When ordered Sc0.6Ga0.4N in C2/m is calculated with PET-OMat-S (machine-learned potential), the lowest optical phonon at the zone centre (negative if imaginary) is -52.21 cm⁻¹.

When V_As⁰ in arsenic (As) in Cmce (periodic cell with 24 atoms) is calculated with DFT (r2SCAN), the density of states within about 0.4 eV of the Fermi level is 0.195 states/eV per atom.

When a free-standing 2D crystal of VSnS4 in P2/m (number of layers: 1) is calculated with MACE-MPA-0 (machine-learned potential) (remark: doubtful: it includes the strain energy of another functional's geometry), the energy of formation is -0.51 eV/atom.

When Ta2NbVO8 in C222 is calculated with DFT-PBEsol, the net moment is 0.29 μB/atom.

When a fcc ytterbium(001) slab in Fm-3m (5.4 Å thick) is calculated with PET-OMat-S (machine-learned potential), the surface energy is 0.83 J/m2.

We ran SCAN on P_N (site 2 of 6) in In3GaAl2N6 in P1 (on 1 of 12 sublattice sites) (remark: doubtful: it includes the strain energy of another functional's geometry) and found that its substitution energy is 2.60 eV.

When a Pb3SSe2(001) slab in Immm (19.2 Å thick) is calculated with DFT (r2SCAN), the mean distance to the nearest neighbour is 2.949 Å, the distance between the film's outermost nuclei is 17.26 Å and the shortest distance between two atoms is 2.805 Å.

We ran PW91 on V_S⁰ (site 2 of 3) in a sheet of ZrSSe (periodic cell with 24 atoms) and found that its work function is 4.97 eV.

When the (010) surface of Zr2NiZnAl2 in C2/m (7.6 Å film) is calculated with PET-OMat-S (machine-learned potential), the surface energy is 1.71 J/m2.

When the (11-20) surface of MoSi3C4 in P3m1 (6.2 Å film) is calculated with WC, the ionization energy is 4.88 eV.

We ran DFT (r2SCAN) on S_Se (next to 3 Cd and 1 Mn) in CdMnSe2 in Cm (on 1 of 16 sublattice sites) and found that its lattice constant a is 7.293 Å, its lattice constant b is 4.244 Å, its lattice constant c is 7.320 Å, its mean distance from the doped site to its 4 nearest neighbours is 2.515 Å and its change in volume per atom is -0.856 %.

When a GaInAsBi(11-20) slab in R3m (4.5 Å thick) is calculated with DFT-PBE, the ionization energy is 4.70 eV.

We ran DFT-PBEsol on Pb4Sn2S4TeSe in C2 and found that its calculated band gap is 0.00 eV.

We ran DFT-PBEsol on V_C⁰ in alpha-ditantalum carbide in P-3m1 (periodic cell with 27 atoms) and found that its density of states within about 0.4 eV of the Fermi level is 0.408 states/eV per atom.

When a B2 nickel monoaluminide(110) slab in Pm-3m (22.3 Å thick) is calculated with DFT-PBEsol, the density of states within about 0.2 eV of the Fermi level is 0.440 states/eV per atom.

When double perovskite LiLa2RuO6 is calculated with DFT-PBE (remark: not the ground state), the net moment is 0.30 μB/atom.